Calculated properties

zinc-blende GaAs in F-43m, Na on Ga's site, in its lowest form at each charge | HSE06 | elastic dipole P at charge -2, Fermi level at the valence band maximum, with P$_{ij}$ = P δ$_{ij}$ (positive for expansion of the host): 6.6 eV
InP, point defect Fe$_\text{In}$, lowest formation energy configuration for each q | r²SCAN | elastic dipole P at charge -1, Fermi level at the valence band maximum, with P$_{ij}$ = P δ$_{ij}$ (positive for expansion of the host): -5.9 eV